DFT results

## Pd3Nb2S8 (Pbam, #55)
DFT (r2SCAN) results
E_g (r2SCAN, no SOC): 0.82 eV

## C4H10N2O (P21/c, #14)
DFT (r2SCAN) results
E_g (r2SCAN, no SOC): 6.02 eV